PET-MAD (a learned potential) predicts that Be migration in the +1 charge state along the Si⁰–Si²⁺–O path at the Si(001)/SiO2 interface under +4.0% strain (model A, entry 20, Si–Si distance 2.36 Å, Si–O–Si angle 139°) has an energy change in the hop of -0.817 eV and a migration barrier of 1.09 eV.
PET-MAD (a learned potential, unrelaxed) predicts that S for Ge in plane 3 (site 3, with 1 Ti, 1 Ge and 2 Si as neighbours) at a contact of amorphous Ti0.62(Si,Ge)0.38 on Si0.5Ge0.5, sample 3 has a segregation energy from the bulk of -1.36 eV.
PET-MAD (a learned potential) gives a Σ3(112) grain boundary in Cu, second form a boundary energy of 1.04 J/m² and an excess volume of 0.289 Å.
PET-MAD (a learned potential, unrelaxed) predicts that the boron dopant replacing silicon at site 1 of atomic plane 3 (coordinated by 4 Si) at the interface between silicon and amorphous Ti0.50Si0.50, sample 1 has a segregation energy from the bulk of -0.508 eV.
r²SCAN (VASP, relaxed) gives Se for Ge in the film (site 2, with 5 Ti, 2 Ge and 1 Si as neighbours) at a contact of amorphous Ti0.50(Si,Ge)0.50 on Si0.5Ge0.5, sample 2 a segregation energy from the bulk of -2.20 eV, a shift of the electron barrier of -0.0524 eV and a volume added by the dopant of 2.63 Å³.
LDA (Quantum ESPRESSO, on a learned potential's structure) predicts that the molybdenum Σ11(113) boundary hosting carbon in interstitial void no. 1 has a segregation energy per defect of -2.78 eV and a boundary energy of 0.64 J/m².
a tunnelling model on r²SCAN (our DFT code, unrelaxed) predicts that the phosphorus dopant replacing silicon at site 3 of atomic plane 3 (coordinated by 4 Si) at the interface between silicon and amorphous Co0.50Si0.50, sample 2 has a log10 of the contact resistivity in Ω cm² of -9.39.
r²SCAN (CP2K, relaxed, arrangements: 3) gives an elementary silicon diffusion step along the O–Si⁴⁺–O linkage in model A of the Si(001)–SiO2 boundary (around site 29, Si–O–Si = 148° and 165°) a formation energy relative to the atom in crystalline Si of 3.27 eV and an energy change in the hop of 1.36 eV.
kinetic Monte Carlo on BEEF-vdW (Quantum ESPRESSO) predicts that atomic oxygen on the Rh(111) surface following a 6 L O2 exposure at 450 K has an oxygen coverage of 0.36 ML.
HSE06 (our DFT code, free layers: 2, layers: 4, vacuum ang: 18) predicts that O on Os(0001) under -1% strain has a O adsorption energy at 1/4 ML of -2.69 eV, a O adsorption energy from 1/4 to 1/2 ML of -2.08 eV and a change in work function at 1/4 ML of 0.02 eV.
PET-MAD (a learned potential) gives a Σ27(115) copper grain boundary with sulfur segregated to interstitial position 1 in a cell 4 times the base size a segregation energy per defect of -0.282 eV, a boundary energy of 0.711 J/m² and an excess volume of 0.442 Å.
a tunnelling model on r²SCAN (VASP, relaxed, force limit: 0.01) gives substitutional Sn on Si site 1 (3 Ge and 1 Si neighbours) in plane 2 of the a-Ti0.50(Si,Ge)0.50/Si0.5Ge0.5 contact (wide sample 1) a log10 of the contact resistivity in Ω cm² of -8.85.
HSE06 + spin-orbit coupling gives the arsenic dopant replacing silicon at site 4 of atomic plane 4 (coordinated by 4 Si) at the interface between silicon and amorphous Ti0.50Si0.50, sample 9 a segregation energy from the bulk of -0.134 eV and a shift of the electron barrier of -0.365 eV.
HSE06 (our DFT code, free layers: 2, k points: 12, layers: 7, spin orbit: False) gives O on Pt(111) under -0.5% strain a O adsorption energy at 1/4 ML of -1.14 eV, a O adsorption energy from 1/4 to 1/2 ML of -0.496 eV, a O adsorption energy from 1/2 to 1 ML of 1.09 eV and a change in work function at 1/4 ML of 0.30 eV.
OrbMol (a learned potential, on PBE0 structures) gives the CFI insertion step at the H3Si–NH2 bond a binding energy of the complex of 36.02 kJ/mol.
r²SCAN (VASP, relaxed) predicts that substitutional Sb on Si site 2 (4 Ti, 2 Ge and 1 Si neighbors) in the amorphous Ti0.50(Si,Ge)0.50 contact layer on Si0.5Ge0.5 (sample 21) has a segregation energy from the bulk of -1.28 eV, a shift of the electron barrier of 0.213 eV and a volume added by the dopant of 6.80 Å³.